Calculated properties

antimony substituted on a Si site at the CSL interface between C54-type TiSi₂(001) and Ti-terminated TiN(111), most stable site, solute coverage 1 atom/1.38 nm², coincidence of 7:19 surface cells, twist angle 4.2°, in-plane strain in TiN of -3.1% and -3.6%, axes ordered a < b < c | r²SCAN (remark: an idealized interface, with no sites tried inside the TiN; may not be fully relaxed; the host has moments that may be an artifact; the interface was relaxed in a higher electronic state) | shortest Sb-Ti distance from the solute 2.64 Å | shortest Sb-Si distance from the solute 2.79 Å | shortest Sb-N distance from the solute 3.63 Å | Sb solute charge from Bader analysis -0.95 e | Voronoi polyhedral volume of the Sb solute atom 16.7 Å^3